BeGaAlSe4 (I-4, tetragonal), neutral vacant beryllium site (Va_Be), 56-atom cell
functional: HSE
calculated widest gap near the Fermi level: 1.480 eV
calculated gap between filled and empty levels: 1.480 eV

SrPd6Si4 (P-6m2, hexagonal)
functional: GGA-PBEsol
density of states within about 0.4 eV of the Fermi level: 0.379 states/eV per atom

ordered FeS0.5Te0.125Se0.375 (I4mm, tetragonal)
functional: PET-OMat-S (machine-learned potential)
remark: doubtful: it includes the strain energy of another functional's geometry
energy of mixing from Fe2SSe and Fe2STe in the P4mm structure: -0.737 meV/atom

ReTe2, neutral vacant tellurium site (Va_Te) (site 1 of 4) in a sheet, 36-atom cell
functional: HSE
height between the outermost atoms: 4.267 Å
mean outward shift of the defect site's first shell of neighbours: -0.013 Å
largest shift of a host atom: 0.186 Å

CaIrFeGe2 (I-4m2, tetragonal), zinc replacing iron (Zn_Fe), 1 in 5
functional: PET-OMat-S (machine-learned potential)
substitution energy: 0.3 eV

Sc4Ir3Ni (I4/mmm, tetragonal), cobalt replacing iridium (Co_Ir) (site 1 of 2), 1 in 12
functional: HSE
substitution energy: 2.3 eV

In3Ga3Se5Te (P3m1, trigonal), neutral indium-on-gallium antisite (In_Ga) (site 1 of 3), 48-atom cell, from the pure elements
functional: r2SCAN+D3(BJ)
formation energy: 0.2 eV

Sc6Sn2N (Fm-3m), (111) surface, 5.1 Å film
functional: HSE
density of states within about 0.2 eV of the Fermi level: 0.757 states/eV per atom

ordered LaPd2Sb1.5As0.5 (P-4m2, tetragonal)
functional: r²SCAN
density of states within about 0.4 eV of the Fermi level: 0.370 states/eV per atom

Ti4TaW13 (Cm, monoclinic), middle pair
functional: vdW-DF-cx
density of states within about 0.4 eV of the Fermi level: 0.782 states/eV per atom

(11-20)-oriented WTi2VC4 surface (R3m, rhombohedral), 4.5 Å film
functional: HSE
calculated band gap: 0.0 eV

RhAgF6 (R-3, rhombohedral), lead replacing silver (Pb_Ag), 1 in 4
functional: r²SCAN
lattice constant a: 5.134 Å
lattice constant c: 14.65 Å
mean distance from the doped site to its 6 nearest neighbours: 2.408 Å
change in volume per atom: 4.617 %

(11-20)-oriented ordered Cs0.5K0.5CdP surface (P-3m1, trigonal), 4.4 Å film
functional: HSE
calculated band gap: 1.6 eV

Ga4S3Te3 (Cm), sheet, 2 layers
functional: rVV10
remark: doubtful
work function: 5.0 eV

Au2AgIn2Sn (P-4m2, tetragonal)
functional: MS-PBEl
density of states within about 0.4 eV of the Fermi level: 0.352 states/eV per atom

(001)-oriented MoRh2 surface (Pnma, orthorhombic), 8.2 Å film
functional: GGA-PBEsol
density of states within about 0.2 eV of the Fermi level: 0.796 states/eV per atom

ordered Sn0.5Ge0.5Te (Pmc2_1, orthorhombic), nanosheet, 1 layer
functional: HSE
calculated band gap: 1.2 eV

PrMn2Ge2 (I4/mmm)
functional: HSE
calculated band gap: 0.0 eV

Hf2ZrAuN (P4/mmm, tetragonal)
functional: PET-OMat-S (machine-learned potential)
shear modulus (Hill average): 71.35 GPa
Young's modulus (Hill average): 187.4 GPa
energy of mixing from Hf3AuN and Zr3AuN in the Pm-3m structure: -2.204 meV/atom
Poisson's ratio (Hill average): 0.314
longitudinal speed of sound in a polycrystal: 4.553 km/s
transverse speed of sound in a polycrystal: 2.373 km/s

Fe8Sn (I4/mmm), (001) surface, 5.3 Å film
functional: HSE
density of states within about 0.2 eV of the Fermi level: 0.305 states/eV per atom
spin polarisation near the Fermi level: -8.20 %
largest spin moment on one atom: 3.207 μB

Bi2Sb4S2Te7 (P3m1, trigonal), chlorine replacing tellurium (Cl_Te) (site 5 of 7), 1 in 21
functional: r2SCAN+D3(BJ)
remark: doubtful: the cells may differ in a second way, such as a distortion that only some of them made, so their differences needn't come from the stated change
substitution energy: -0.7 eV

ScFeCo2Sb2 (Pmn2_1, orthorhombic), rhodium replacing cobalt (Rh_Co) (next to 1 Fe, 4 Sb and 3 Sc), 1 in 8
functional: r2SCAN+rVV10
density of states within about 0.4 eV of the Fermi level: 0.482 states/eV per atom
spin polarisation near the Fermi level: 33.36 %
net spin moment of the cell: 12.17 μB
largest spin moment on one atom: 3.134 μB

HfNb3CN2 (C2, monoclinic), antimony replacing niobium (Sb_Nb) (site 3 of 3), 1 in 15
functional: r2SCAN+SOC
density of states within about 0.4 eV of the Fermi level: 0.374 states/eV per atom

Zr5Co2Ga (I4/mcm, tetragonal)
functional: LDA
density of states within about 0.4 eV of the Fermi level: 1.199 states/eV per atom